Computed values

We ran LDA on neutral selenium on the tellurium site (Se_Te) (site 1 of 2) in a sheet of Al₈Te₄SeS₃ (32-atom cell) (remark: doubtful) and found that its VBM depth below vacuum is 5.5 eV.

When ZrHfSi₂O₈ [I-4m2, No. 119] is calculated with HSE06, the theoretical band gap Eg is 6.6 eV.

When an aluminum dopant on a hafnium site (Al_Hf) in hafnium disulphide [I-42d, No. 122] (10% Al) is calculated with GGA-PBE, the net μ_spin per cell is 1 μB and the highest spin moment of any atom is 0.096 μB.

When LaYTa2O8 [C2] is calculated with GGA-PBE, the lattice parameter a is 7.165 Å, the b is 11.32 Å and the c-axis lattice parameter is 5.148 Å.

When a 2D sheet of Au₂MgSiS₄ [Pmn2₁, No. 31] (1 layer) is calculated with LDA, the E_vac − E_CBM is 3.7 eV.

When a germanium dopant on a phosphorus site (Ge_P) in Ga₂NP [P3m1, No. 156] (1 in 9) is calculated with revTPSS, the average DOS within approximately ±0.4 eV of the Fermi level is 0.113 states/eV per atom.

When the (11-20) facet of SnPbSSe [R3m, No. 160] (8.5 Å film) is calculated with GGA-PBE, the VBM depth below vacuum is 4.5 eV.

We ran vdW-DF-cx on a 2D sheet of ZrHf₂Se₄Te₂ [C2/m, No. 12] (2 layers) and found that its WF is 5.0 eV.

When the (1 0 0) facet of ordered MnSi₀.₅Ge₀.₅ [P2₁, No. 4] (4.6 Å film) is calculated with r²SCAN (remark: doubtful: it includes the strain energy of another functional's geometry), the surface energy per unit area is 1.2 J/m2.

When the neutral antimony vacancy (V_Sb) in AlGaPSb [Pmm2, No. 25] (32-atom cell) is calculated with GGA-PBE, the mean outward displacement of first-shell atoms from the defect site is -0.447 Å and the largest displacement magnitude among host-lattice atoms is 0.669 Å.

We ran optB86b-vdW on a 2D sheet of ordered CdI₁.₅Cl₀.₅ [R-3m, No. 166] (1 layer) and found that its theoretical band gap Eg is 2.2 eV.

We ran LDA on the (0 1 0) facet of GeSi₂N₄ [P2₁/m, No. 11] (7.4 Å film) and found that its E_vac − E_CBM is 5.2 eV.